{"formula": "cubic Y4Sb3Bi", "sg": "#221", "case": "neutral Y vacancy defect (Vac_Y) (next to 6 Sb), relative to the pure elements, supercell of 32 atoms", "xc": "HSE06", "remark": "doubtful: it includes the strain energy of another functional's geometry", "E_f [eV]": 5.51}
{"formula": "trigonal CoNiCu2", "sg": "#156", "xc": "TASK", "electronic DOS in a window of about ±0.4 eV centered on the Fermi energy [states/eV per atom]": 0.626, "spin polarization ratio near the Fermi energy [%]": -53.83, "largest on-site spin moment [μB]": 1.862}
{"formula": "tetragonal MgFeRh4Al2", "sg": "#123", "case": "neutral Fe vacancy defect (Vac_Fe), 32-site supercell", "xc": "PBEsol", "average outward displacement of the defect's nearest neighbors [Å]": -0.002, "maximum host-atom displacement Δr_max [Å]": 0.037}
{"formula": "monoclinic PdAgF4", "sg": "#12", "case": "(100) slab, 10.7 Å thin film", "xc": "r²SCAN", "remark": "doubtful: it includes the strain energy of another functional's geometry", "E_surf [J/m²]": 0.20}
{"formula": "Sc5Cu2", "sg": "C2/c", "case": "neutral Sc vacancy (next to 4 Cu and 8 Sc), 28-atom cell", "xc": "r²SCAN", "average outward displacement of the defect's nearest neighbors [Å]": -0.066, "maximum host-atom displacement Δr_max [Å]": 0.486}
{"formula": "orthorhombic Ca2PtPd3Si4", "sg": "#21", "xc": "r²SCAN", "length of lattice vector a [Å]": 5.834, "b [Å]": 5.875, "lattice constant c [Å]": 10.14}
{"formula": "orthorhombic VMoB2", "sg": "#26", "xc": "SCAN+rVV10", "formation enthalpy [eV atom⁻¹]": -0.68}
{"formula": "rhombohedral RbCrSe2", "sg": "#160", "case": "neutral Se vacancy defect (Vac_Se) (site 1 of 2), relative to the pure elements, supercell of 28 atoms", "xc": "PBEsol", "E_f [eV]": 3.03}
{"formula": "rhombohedral Cd2Zn3S2Te3", "sg": "#160", "case": "(11-20) slab, 6.3 Å thin film", "xc": "HISS", "calculated Eg [eV]": 2.84}
{"formula": "hexagonal HfN", "sg": "#194", "case": "C substituting for N (C_N), on 1 of 24 sublattice sites", "xc": "r²SCAN", "length of lattice vector a [Å]": 3.149, "lattice constant c [Å]": 5.428, "⟨d⟩ from the doped site to its 6 NNs [Å]": 2.260, "volumetric strain based on volume per atom [%]": 0.335}
{"formula": "monoclinic PtSSe", "sg": "#8", "case": "freestanding sheet, 2L", "xc": "HSE06+D3", "remark": "doubtful", "E_vac − E_CBM [eV]": 4.25}
{"formula": "orthorhombic Cs2PdH2", "sg": "#58", "case": "neutral H vacancy defect (Vac_H), 30-site supercell", "xc": "HSE06", "remark": "doubtful: the result may have an error that comes from the set-up or the analysis", "largest on-site spin moment [μB]": 0.181}
{"formula": "tetragonal Y3Ag2In", "sg": "#123", "case": "(110) slab, 5.1 Å thin film", "xc": "r²SCAN", "work function φ [eV]": 3.39}
{"formula": "PtNi3Cu2Al4", "sg": "P3m1", "case": "(11-20) surface, 4.0 Å film", "xc": "LDA", "electronic DOS in a window of about ±0.2 eV centered on the Fermi energy [states/eV per atom]": 0.575}
{"formula": "Sr2NiCuP2", "sg": "P-6m2", "case": "neutral P vacancy (next to 3 Cu), 24-atom cell", "xc": "r²SCAN", "average outward displacement of the defect's nearest neighbors [Å]": 0.315, "maximum host-atom displacement Δr_max [Å]": 0.315}
{"formula": "tetragonal FrK2NbO4", "sg": "#121", "case": "(100) slab, 6.5 Å thin film", "xc": "HISS", "remark": "doubtful: it includes the strain energy of another functional's geometry", "E_surf [J/m²]": 0.29}